DFT results

When NiFeS4 in P21/c is calculated with r2SCAN, the V/N is 14 A^3/atom.
We ran HSE06+D3 on monoclinic Rb2Te5 in No. 12 and found that its calculated energy band gap is 0.7 eV.
We ran r2SCAN on tetragonal Ta11V4 in No. 136 and found that its average vacancy-set energy is 3.37 eV.
We ran r2SCAN on Ho2Au2In in P4/mbm and found that its V/N is 23 A^3/atom.
When orthorhombic SmTaB4 in No. 55 is calculated with r2SCAN+rVV10, the bulk modulus is 216 GPa.
When orthorhombic MoZn5(131) surface in No. 65 is calculated with r2SCAN, the surface energy is 1.4 J/m².
When tetragonal CuHg2AlS4 in No. 82 is calculated with r2SCAN+rVV10, the mass density is 5.98 g/cc, the decomposition energy ΔEd (compound minus competing phases) is 18 meV/atom and the E_coh is 3.30 eV per atom.
When tetragonal Zr2SiSb3 in No. 115 is calculated with r2SCAN, the mass density is 7.18 g/cc, the decomposition energy ΔEd (compound minus competing phases) is 13 meV/atom, the E_coh is 4.58 eV per atom and the electronic DOS g(EF) is 0.27 per eV per atom.
When orthorhombic KCuO2(100) surface in No. 63 is calculated with r2SCAN, the surface energy is 0.3 J/m².
We ran r2SCAN on hexagonal KPd2Hg3 in No. 191 and found that its bulk modulus is 54 GPa.
We ran HSE06 on Sr3CaCl4F4 in P4mm and found that its V/N is 19 A^3/atom.
We ran r2SCAN on tetragonal CsZnP in No. 129 and found that its V/N is 27 A^3/atom.
We ran r2SCAN on rhombohedral Ba3Mn2IrO9(10-11) surface in No. 166 and found that its vacuum work function is 3.1 eV.
When trigonal BaCu2S2 in No. 164 is calculated with r2SCAN, the formation energy is -1.0 eV per atom.
We ran r2SCAN on monoclinic AgRu(SO4)2 in No. 12 and found that its V/N is 13 A^3/atom.
When orthorhombic LaSbSe in No. 62 is calculated with r2SCAN, the mass density is 6.63 g/cc, the decomposition energy ΔEd (compound minus competing phases) is -102 meV/atom, the E_coh is 4.76 eV per atom and the electronic DOS g(EF) is 0.01 per eV per atom.
We ran PBEsol on LaGa2 in P6/mmm and found that its ⟨γ⟩_Wulff is 1.06 J/m², its equilibrium crystal shape (ECS) flatness is 1.09, its elongation of the crystal's equilibrium form is 1, its sphericity of the equilibrium crystal shape is 0.91 and its energy of formation of a 5 nm nanocrystal is -0.518 eV per atom.
When kesterite Cu2BeSnSe4 is calculated with r2SCAN+rVV10, the mass density is 5.57 g/cc, the decomposition energy ΔEd (compound minus competing phases) is 19 meV/atom and the E_coh is 3.78 eV per atom.
When rhombohedral Pd3Se2(10-11) surface in No. 155 is calculated with r2SCAN, the r²SCAN adsorption energy of H is 0.21 eV, the OOH adsorption energy (r2SCAN) is 4.12 eV and the difference in adsorption energy (H minus OOH) at the r2SCAN level is -3.91 eV.
When the Mg_i defect in tetragonal ThFeAsN in No. 129 is calculated with r2SCAN (remark: with one Fe atom pushed out of its site), the intercalation voltage for one added Mg atom is -1.24 V and the relaxation volume of one Mg interstitial is 26.7 Å³.
We ran r2SCAN on cerium brannerite (CeTi2O6) and found that its modulus of rigidity is 64 GPa and its Young modulus is 169 GPa.
When As8Te3 in R-3m is calculated with r2SCAN+rVV10, the formation energy is 0.0 eV per atom.
We ran r2SCAN on monoclinic YHf5N6 in No. 12 and found that its net magnetic moment μ is 0.0 Bohr magnetons per atom.
We ran r2SCAN, from the Fermi surface on tetragonal TaMnIr2 in No. 123 and found that its mean free-carrier plasma frequency ωpl is 4.14 eV.